Calculated properties

cassiterite (tin(IV) oxide), N at the O position paired with Nb at the Sn position (NO–NbSn), charge-state-specific ground-state geometry by DD-r2SCAN (remark: the pair may not be bound; not checked against measurements) → relaxation volume (charge +1, Fermi level at the valence band top) 1.3 Å³, relaxation volume (charge +1, Fermi level at the conduction band bottom) 9.9 Å³
reaction Al(C₂H₅)Cl* → Al(C₂H₅)* + Cl* on Al-terminated D023-ZrAl₃(110) by harmonic transition-state theory on rev-vdW-DF2 (remark: this method missed its lab check on barriers) → log10 of the forward rate constant in s⁻¹ (200 °C) 11.4, log10 of the forward rate constant in s⁻¹ (300 °C) 11.6, log10 of the forward rate constant in s⁻¹ (400 °C) 11.8, log10 of the backward rate constant in s⁻¹ (300 °C, per site at unit coverages) 11.2
rutile TiO₂ codoped with 1 Sc_Ti and 1 Sb_Ti per 16 f.u., lowest arrangement found, stress-free, space group Fmmm, the ideal rutile cell's axes a ≤ b, single domain at 0 K and fixed strain by DFT-LDA (remark: the same calculation in r2SCAN+rVV10 missed its lab check; a very soft mode makes the permittivity uncertain along one axis; functionals disagree over twofold along one direction; functionals disagree on whether it's polar; undoped rutile TiO2 comes out much too soft) → mean static permittivity 1200, static permittivity along a 405, static permittivity along b 405, static permittivity along c 2790
Se replacing a dangling-bond N atom whose three back-bonds go to Ga, near the Si₃N₄/Al₀.₂₅Ga₀.₇₅N interface on the polar faces of Al₀.₂₅Ga₀.₇₅N, 1.0 Å deep in Al₀.₂₅Ga₀.₇₅N, interface 2, N-face (000-1) Al₀.₂₅Ga₀.₇₅N/Si₃N₄ by HSE06 hybrid DFT (remark: one site in one model; shallow levels aren't counted) → stable charge with the Fermi level at the VBM of Al0.25Ga0.75N 2 e, stable charge with the Fermi level at the CBM of Al0.25Ga0.75N 0.00 e
W₂C (tungsten hemicarbide) (No. 162), vacancy-assisted Li migration, replacing tungsten, with a tungsten-site vacancy as its partner by optB86b-vdW on r2SCAN geometries (remark: not checked against measurements; activation energies built on it missed their lab check) → migration barrier (along [001]) 3.07 eV, upper bound on the migration barrier (in all three dimensions) 3.12 eV, top of the highest hop in which the guest moves (above the lowest guest-vacancy pair) 1.20 eV
amorphous multicomponent oxide with In, Ga and Zn cations in a mole ratio of 1:2:1, Zn atom (bonded to 4 O; 3.70 Å from the defect) at interstitial H (charge -1; as H on metal; nearest metals Ga at 1.5 Å, Zn at 2.3 Å, Ga at 3.1 Å, Ga at 3.2 Å and Ga at 3.2 Å) by r2SCAN meta-GGA (remark: such values missed their lab check; a learned potential made the glass; usually not the lowest form at this charge) → quadrupole coupling C_Q of ⁶⁷Zn 19.5 MHz, field-gradient asymmetry η 0.61
HfC (hafnium(IV) carbide) (No. 225), vacancy-assisted Zn migration, replacing hafnium, with a hafnium-site vacancy as its partner by PBEsol on r2SCAN geometries (remark: not checked against measurements) → solute-vacancy binding energy (positive if they attract) 3.19 eV
gaseous LaI2(OH), name: hydroxodiiodolanthanum by G0W0@ωB97X-D3(BJ)//ωB97X-D3(BJ) (remark: not checked against measurements) → binding energy of occupied level 1 (counted from the highest, with levels of like energy grouped) 9.5 eV, binding energy of occupied level 2 (counted from the highest, with levels of like energy grouped) 9.7 eV, binding energy of occupied level 3 (counted from the highest, with levels of like energy grouped) 9.8 eV, binding energy of occupied level 4 (counted from the highest, with levels of like energy grouped) 10.4 eV, binding energy of occupied level 5 (counted from the highest, with levels of like energy grouped) 12.0 eV, binding energy of occupied level 6 (counted from the highest, with levels of like energy grouped) 15.9 eV
rock-salt SrO with 4 Ba for Sr in 16 formula units, one quasi-random cell, stress-free, space group P1, pseudocubic axes a ≤ b ≤ c, single domain at 0 K and fixed strain by DFT (PBEsol) (remark: not checked against measurements) → permittivity between fields of ±1 MV/cm (along a) 32.4, polarization induced by 1 MV/cm (along a) 2.78 μC/cm², energy density stored at 1 MV/cm (along a) 1.38 J/cm³
t-Hf₀.₅Zr₀.₅O₂ (100) slab in vacuum (P42/nmc, 12 cation layers), indexed with a = 3.6 Å, b = 3.6 Å, c = 5.2 Å, alternating Hf/Zr layers, no adsorbates by PBEsol on r2SCAN+rVV10 geometries (remark: not checked against measurements) → surface energy (mean of both faces) 1.3 J/m², magnitude of the difference between its faces' vacuum levels 0.01 eV
wurtzite gallium mononitride (No. 186), Al at the Ga position paired with Ca at the Ga position (AlGa–CaGa), charge 0, spin 1/2, about C1 symmetry, nucleus: Ga with 4 N at 1.93 to 1.95 Å, 3.38 Å from the atom with the most spin by r2SCAN on HSE06 geometries (remark: the isotropic part lacks core polarization; in a test radical the isotropic part was over 25% off the all-electron value) → isotropic ⁶⁹Ga hyperfine coupling a -16.5 MHz, axial ⁶⁹Ga hyperfine coupling b (A∥ = a + 2b) 0.57 MHz
clean (111) surface of rhodium, F atom (in F5W; bonded to W; F-W 1.85 Å; one of 2 alike) of the adsorbed product of the step WF6 → WF5* + F*, adsorbed at a surface density of 1.01 × 10¹⁴ per cm² by r2SCAN ΔSCF on r2SCAN+rVV10 geometries (remark: its lab check passed, but had no case like this; the product may have lower forms) → core-level F 1s binding energy (from the Fermi level, calibrated to one measured line) 684.41 eV
zircon-type hafnium(IV) silicate, N at the O position paired with P at the Si position (NO–PSi), charge +1, spin 1/2, about Cs symmetry, nucleus: O with 1 P at 1.54 Å and 2 Hf at 2.21 to 2.36 Å, 2.66 Å from the atom with the most spin, mean of 2 alike by r2SCAN on HSE06 geometries → quadrupole coupling eQVzz/h of ¹⁷O -5.21 MHz, net spin on the atom (in its Voronoi cell) 0.031 electrons
H-covered Si(001)-2×1, reaction GeCl4(g) + H* → GeCl3* + HCl(g) (exchange with a surface group; the two bonds swap partners) at a surface Ge atom next to Ge, 2.36 nm² cell by RPBE//r2SCAN+rVV10 (remark: not checked against measurements) → adsorption energy before reaction (negative if bound) 0.31 eV, reaction energy (from the separated reactants to the separated products) 0.06 eV
amorphous In-Ga-O with In:Ga = 2:1, O atom (bonded to 4 In at 2.15 to 2.36 Å), defect-free, melt-quenched sample 4 by r2SCAN with semicore states (remark: such values missed their lab check; a learned potential made the glass) → quadrupole coupling C_Q of ¹⁷O 2.63 MHz
α-cristobalite SiO₂(101) surface with 4.9 single silanol groups per nm², gain peak (mostly the Mo-H stretch of MoH bonded to three Cl and O) in the infrared difference spectrum (after less before, reacting groups only, field normal to the surface, 20 cm-1 line width) of the step O-MoCl4* + SiH4 → O-MoHCl3* + SiH3Cl (earlier: MoCl5 binds at O-H and loses Cl as HCl), 1.6 nm² supercell by r2SCAN+rVV10 (remark: not checked against measurements; noisy force constants; the product may have lower forms) → infrared intensity gained (per cell, as that of one line of the same height) 4.9 km/mol